1. substitutional P on the Zr site in amorphous ZrB2, mean over sites: RPBE on r2SCAN geometries (remark: not checked against measurements; a learned potential made the glass; some hops differ from the host atom's; sites were chosen for an easy hop of the host's atom) binding energy to a neighbouring Zr vacancy (positive if they attract) 0.36 eV, activation energy of the vacancy hop relative to Zr's own (barrier difference less binding) -1.13 eV